Computed values

| formula | symmetry | case | method | remark | result |
|---|---|---|---|---|---|
| the aqueous cleavage of the Si-O bond of Si(OH)3-OSi(OH)3 (a cluster model of SiO2) by water (helped by H2SO4) | - | 3 further explicit waters, etchant at 1 mol/L, its parts already together, associative path | ωB97M-V/SMD//B3LYP-D4 | this method missed its lab check | gas-phase electronic contribution to the activation free energy at 25 °C -46.7 kJ/mol; contribution of implicit solvation to the free energy of activation at 25 °C 54.4 kJ/mol; ΔZPE term of the free-energy barrier ΔG‡ at 25 °C 3.9 kJ/mol; finite-temperature enthalpy correction to the Gibbs free energy barrier (without ZPVE) at 25 °C -2.6 kJ/mol; −TΔS‡ at 25 °C 61.8 kJ/mol |
| CoCp2 adsorbed on a free sheet of graphene | - | adsorbed as the whole molecule, 0.77 per square nanometre | RPBE-D3//r2SCAN+rVV10 | not checked against measurements | binding energy to the surface (negative if bound) -0.63 eV |
| hydroxylated monoclinic HfO2(-111), with 2.3 terminal OH and 2.3 bridging OH per nm² | - | C atom (bonded to 2 N, and to Hf of the surface) of intact adsorbed 1,3-dimethylimidazol-2-ylidene, coverage 0.76 per nm² | r2SCAN on r2SCAN+rVV10 geometries | - | Bader atomic charge q(C) in the electronic ground state 0.72 e; QTAIM charge of C in the presence of the core hole, including the hole's charge -0.08 e; core-hole-induced increase in the adsorbate's Bader electron count (overestimates CT) 0.18 |
| antipolar orthorhombic (Pbca) HfO2 with Ce on 6.25% of the cation sites, with the dopants filling adjacent cation planes in turn, normal to the polar phase's b axis | - | stress-free, Hf30Ce2O64 cell | r2SCAN+rVV10 | - | smallest pseudocubic lattice constant 5.022 Å; intermediate pseudocubic lattice parameter 5.072 Å; longest pseudocubic axis 5.240 Å |
| process e⁻ + Co(CO)(NO) → Co(CO)⁻ + NO (DEA, gas phase) | - | - | CCSD(T)//ωB97X-D3(BJ) | not checked against measurements; some of this molecule's thresholds have a large triples correction | thermochemical threshold E_th(0 K) 1.10 eV |
| HfZrO4 | Pc | La on Zr's site, polar orthorhombic phase, Hf and Zr in alternate (001) planes, charge +1, spin 1, about C1 symmetry, nucleus: Zr with 7 O at 2.02 to 2.28 Å, 6.76 Å from the atom with the most spin | hybrid DFT (HSE06) | a lower, rearranged state exists; the defect's images may have set the spin's place; the isotropic part is numerically unsure by about 3 MHz; the isotropic part lacks core polarization | isotropic component of the ⁹¹Zr hyperfine tensor 8.24 MHz |
| Si_ad on Si-terminated LaSi2(101) (ThSi2 type) | - | terminating atoms displaced, lowest energy found at the periodicity of the truncated bulk | DFT (r2SCAN) | not checked against measurements; a lower path may exist | harmonic TST attempt frequency for the hop across [010] 46 THz; ν_imag at the saddle point (magnitude), across [010] 4.0 THz |
| surface reaction CH2CH2I_ads → C2H4_ads + I_ads on single-crystal Ni(111) | - | - | harmonic transition-state theory on r2SCAN+rVV10//rev-vdW-DF2 | the same calculation in rev-vdW-DF2 missed its lab check on barriers; the saddle is mainly another motion than the bond's breaking | log10 of the forward rate coefficient in s⁻¹ at 200 °C 11.5; log10 of the forward rate coefficient in s⁻¹ at 300 °C 11.6; log10 of the forward rate coefficient in s⁻¹ at 400 °C 11.7; base-10 logarithm of the per-site reverse rate constant in s⁻¹ at 300 °C and unit coverages -10.0 |